W(NtBu)2(NMe2)2 adsorbed on amorphous Al2O3 with 7.2 F per nm², molecularly adsorbed at 0.45 per nm² / r2SCAN+rVV10 (remark: one small patch, and a learned potential made the glass; the surface is metastable, as it has a lower form) / minimum N-Al distance between adsorbate N and surface Al: 2.00 Å / largest change in W-N bond length on adsorption: 0.152 Å / largest change in C-N bond length on adsorption: 0.061 Å
N(CH3)3 adsorbed on Al-terminated Ni2Al3(10-11) / rev-vdW-DF2 / nearest surface Al distance from adsorbate N: 2.22 Å / longest C–N bond in the adsorbed species: 1.49 Å